At the HSE06 level, oxygen vacancy near the a-La₂O₃/a-HfO₂ interface (3.5 Å into the amorphous La2O3 from interface 1, at a site bonded to 4 La) (remark: one site in one model; a metastable level; the glass itself may hold the carrier; includes a wider rearrangement of the stack; not converged with the cell's size; this method missed its lab check) shows a Fermi level above the amorphous La₂O₃ VBM at which charge states +1 and 0 have equal formation energy of 3.95 eV, an EC − Et (+1/0, a-La₂O₃) of 0.77 eV, a Fermi level above the amorphous HfO₂ VBM at which charge states +1 and 0 have equal formation energy of 4.65 eV, an EC − Et (+1/0, a-HfO₂) of 0.90 eV, a Fermi level above the amorphous La₂O₃ VBM at which charge states 0 and -1 have equal formation energy of 4.59 eV and an EC − Et (0/-1, a-La₂O₃) of 0.14 eV.